DFT results

[r²SCAN] ZrGdO₄ (No. 1) (remark: the magnetic order is undecided): magnetic moment per atom = 0.0 μ_B/atom
[HSEsol] gamma-magnesium orthosilicate: magnetic moment per atom = 0.0 μ_B/atom
[r2SCAN+U] GeVO₄ (No. 65): theoretical E_gap = 1.4 eV
[r²SCAN] (211)-oriented cubic lanthanum aluminate surface (No. 221): ionization potential (IP) = 6.5 eV
[r²SCAN] ErRu3O9 (P-3m1): cell volume per atom = 13 Å³ per atom
[r2SCAN+rVV10] PdV₄ (No. 87): B0 = 207 GPa
[PBEsol] (111)-oriented CrMo₂B₂ surface (No. 127), no spin: surface energy per unit area = 3.7 J/m^2
[r2SCAN+rVV10] Pt₂Ir₃P₂ (No. 166): theoretical E_gap = 0.0 eV
[r2SCAN+rVV10] NiHf2GeTe5 (R3m): magnetic moment per atom = 0.0 μ_B/atom
[r2SCAN+rVV10] Bi₅Ni₂ScY₂ (No. 156) (remark: the magnetic order is undecided): magnetic moment per atom = 0.0 μ_B/atom
[r²SCAN] Rb₄NaGeO₃N₂H₃ (No. 2): formation energy from the elements = -1.0 eV per atom
[the RPA on formation and cohesion (on r2SCAN's orbitals)] LaY2H6 (P-62m): RPA formation energy = -0.47 eV per atom
[r²SCAN] Al₃Ni₂Cu₃S₈ (No. 1) (remark: the magnetic order is undecided): magnetic moment per atom = 0.0 μ_B/atom
[r²SCAN] RuInO₄ (No. 14): maximum local magnetic moment = 1.39 μB, net magnetization = 0.00 T, min(E_non-FM) − EFM = -131 meV per magnetic atom
[r²SCAN] Ba3Fe4Zn2As4P2 (I-4m2): maximum local magnetic moment = 3.03 μB, net magnetization = 0.00 T, abs(P(EF)) = 0.00 %, min(E_non-FM) − EFM = -220 meV per magnetic atom
[r2SCAN+U] ScMn₂LiRb₃F₁₁ (No. 12): maximum local magnetic moment = 4.22 μB, net magnetization = 0.00 T, min(E_non-FM) − EFM = -17 meV per magnetic atom